HSE06-D3(BJ)//r2SCAN+rVV10 predicts that bis(ethylcyclopentadienyl)ruthenium adsorbed on amorphous HfO<sub>2</sub> with a surface F density of 6.7 nm⁻² (cell footprint 1.19 nm²) (remark: not checked against measurements; crowded by its periodic images; one patch of a glass that a learned potential made; the slab has a lower form) has a molecular adsorption energy (negative if bound) of -1.61 eV. rev-vdW-DF2//r2SCAN+rVV10 predicts that MoCl5 adsorbed on a full inhibitor layer of benzoic acid (bound by PhCOOH + OH* → C7H5O2* + H2O; 3.4 per nm²), less one molecule per cell, on amorphous SiO<sub>2</sub> with 4.1×10¹⁴ OH/cm² (cell footprint 1.45 nm²) (remark: not checked against measurements; one patch of a glass that a learned potential made; the slab has a lower form) has a molecular adsorption energy (negative if bound) of -1.17 eV. r2SCAN+rVV10 gives Mo(CO)6 adsorbed on a full inhibitor layer of 2,2,6,6-tetramethyl-3,5-heptanedione (enol) (bound by Hthd → C11H19O2* + ½ H2; 1.7 per nm²), less one molecule per cell, on clean TiN (100) facet (cell footprint 1.78 nm²) (remark: not checked against measurements; its electronic state is in doubt) a molecular adsorption energy (negative if bound) of -1.67 eV. r2SCAN+rVV10 predicts that tetrakis(dimethylamido)hafnium adsorbed on a full inhibitor layer of aniline (bound by aniline → C6H6N* + ½ H2; 3.9 per nm²), less one molecule per cell, on bare Cu(100) (1.01 nm² cell) (remark: not checked against measurements) has a molecular adsorption energy (negative if bound) of -1.08 eV. rev-vdW-DF2//r2SCAN+rVV10 predicts that Mo(CO)6 adsorbed on a full inhibitor layer of benzenethiol (bound by PhSH → C6H5S* + ½ H2; 2.0 per nm²), less one molecule per cell, on bare W(110) slab (cell footprint 1.48 nm²) (remark: not checked against measurements; the adsorbed molecule has taken so much charge that it has all but reacted) has a molecular adsorption energy (negative if bound) of -4.85 eV.